Computed values

Q: What does rev-vdW-DF2 give for the band of the antisymmetric Mo-Cl stretch of Cl bonded to Mo (one mode per cell) at the reacting site after the step O-MoCl4* + N2H4 → O-MoCl3(NHNH2)* + HCl (earlier: MoCl5 binds at O-H and loses Cl as HCl) on α-cristobalite SiO2(101) with 4.9 single silanols per nm² (1.6 nm² cell) (remark: not checked against measurements; the product may have lower forms)?
A: The out-of-plane IR intensity per cell is 0.7 km/mol.